Simulation summary

r²SCAN predicts that Y3Mg3ZnGa2 (P-62m) has a resistivity times mean free path along worst axis of 57.0 ×10⁻¹⁶ Ω m². r2SCAN+U gives Ca2Mn2O7 (P-1) an energy above hull of 104 meV/atom and a density of 3.58 g/cm³. r²SCAN predicts that Ni3Si (P63/mmc) has a mean Bader charge (Ni) of -0.15 e and a mean Bader charge (Si) of 0.44 e. r²SCAN gives CaReO4Cl·2H2O (#63) a bulk modulus of 38 GPa. r2SCAN+rVV10 predicts that C5H11CoNO7S (#4) has a magnetisation of 0.15 T. r²SCAN predicts that DyMn2 (Fd-3m) has an interband ε2 (0.5 eV) of 44, an interband ε2 (0.75 eV) of 40, an interband ε2 (1 eV) of 36, an interband ε2 (1.25 eV) of 33, an interband ε2 (1.5 eV) of 30 and an interband ε2 (2 eV) of 15. r2SCAN+U+rVV10 gives CaCo4(TeO3)4Cl2 (C2/c) a bulk over shear modulus of 1.97, a longitudinal sound speed of 3.86 km/s, a transverse sound speed of 2.12 km/s, a mean sound speed of 2.37 km/s, a Debye temperature of 282 K and a minimum lattice thermal conductivity of 0.72 W/(m K). r²SCAN gives Ni2Cu8Au (#12) a states at the Fermi level per eV per atom of its element (Ni 3d) of 0.97, a states at the Fermi level per eV per atom of its element (Cu 3d) of 0.12 and a states at the Fermi level per eV per atom of its element (Au 5d) of 0.075. HSE06 gives (NH4)2ReF6 (#164) a theoretical least direct gap of 4.18 eV. r²SCAN predicts that Pt3Al (#140) has a mean interband ε2 from 800 to 2500 nm of 38. r2SCAN+rVV10 shifted to the HSE06 gap predicts that Fr2PdP2 (Cmcm) has a refractive index at 589 nm (along a) of 2.84, a refractive index at 589 nm (along b) of 3.98 and a refractive index at 589 nm (along c) of 4.64. r2SCAN+rVV10 predicts that FrCuS (#63) has a hole mass (along c) of 0.25 m_e, a hole mass (along a) of 4.8 m_e and a hole mass (along b) of 18 m_e.